Computed values

ωB97X-D3(BJ) run on pre-reactive complex of the abstraction ReF6 + CH3 → ReF5 + CH3F in the gas phase, 2S+1 = 3 finished: interatomic distance R(Re-F) for the bond cleaved during the reaction = 1.81 Å, Mayer bond order of the reaction's scissile Re–F bond = 1.09, separation of the carbon and fluorine atoms between which the reaction forms a bond = 3.23 Å, MBO(C–F) for the bond formed during the reaction = 0.00
ωB97X-D3(BJ) run on intermediate in the gas-phase ligand-exchange reaction ReF6 + AlH(CH3)2 → ReHF5 + Al(CH3)2F, doublet, before the old bond breaks but after the new one forms finished: interatomic distance R(Re-F) for the bond cleaved during the reaction = 2.14 Å, Mayer bond order of the reaction's scissile Re–F bond = 0.39, interatomic distance R(Al-H) for the bond cleaved during the reaction = 1.86 Å, Mayer bond order of the reaction's scissile Al–H bond = 0.20, separation of the rhenium and hydrogen atoms between which the reaction forms a bond = 1.70 Å, MBO(Re–H) for the bond formed during the reaction = 0.73